Simulation summary

Calculations on rhombohedral Be₆ZnS₂Se₅ (R3m, no. 160) with HSE06 yield a volume of 17 A^3/atom.
Calculations on tetragonal SrLi₂O₂ (I4₁/amd, no. 141) with r²SCAN+D4 yield an average electron effective mass of 0.46 m_e.
With r²SCAN+SOC, we obtain for TiGe (P21/m) an average DOS within approximately ±0.4 eV of the Fermi level of 0.518 states/eV per atom.
With r²SCAN, we obtain for cubic TiTaMnNi (F4̄3m, no. 216) ((001) plane strained biaxially by +0.5%) a volume of 14 A^3/atom.